First-principles data

Crystal; Space group; Case; Theory; Result
orthorhombic BaAg2SiO3Se; Cmm2; (100) plane strained biaxially by +2%; PET-MAD-S 1.6 (machine-learned potential); "elastic strain energy 3.871 meV atom⁻¹; mean in-plane stress σ∥ (positive = tensile) 1.689 GPa"
tetragonal BaMnNiP2; I-4m2; +1.5% shear deformation between [001] and [100]; PET-OMAD-S (machine-learned potential); "elastic strain energy 0.523 meV atom⁻¹; σ_shear 0.635 GPa"
ScTe; P63/mmc; +2% biaxial strain in the (0001) plane, other dimensions held; MACE-MPA-0 (machine-learned potential); "elastic strain energy 7.907 meV atom⁻¹; mean in-plane stress σ∥ (positive = tensile) 2.371 GPa"
cubic Cs2PoI6; Fm-3m; +4.5% biaxial (110) strain at constant perpendicular cell length; r2SCAN+D3(BJ); "elastic strain energy 14.02 meV atom⁻¹; mean in-plane stress σ∥ (positive = tensile) 0.925 GPa"
monoclinic C6H9N3S2; P21; (001) plane strained biaxially by +1.2%; r2SCAN+D3(BJ)-ATM; "elastic strain energy 0.184 meV atom⁻¹; mean in-plane stress σ∥ (positive = tensile) 0.207 GPa"
Cu2O; Imma; +1% biaxial strain in the (010) plane; DFT (r2SCAN); "elastic strain energy 0.302 meV atom⁻¹; mean in-plane stress σ∥ (positive = tensile) 0.601 GPa"
CsIn3; I-4m2; -1.5% uniaxial strain along [001]; PET-OMAD-S (machine-learned potential); "elastic strain energy 1.011 meV atom⁻¹; longitudinal stress in uniaxial tension (+) or compression (−) -0.628 GPa"
pre-perovskite PbTiO3; I4/m; -2.4% uniaxial strain along [001]; MACE-MPA-0 (machine-learned potential); "elastic strain energy 3.426 meV atom⁻¹; longitudinal stress in uniaxial tension (+) or compression (−) -2.906 GPa"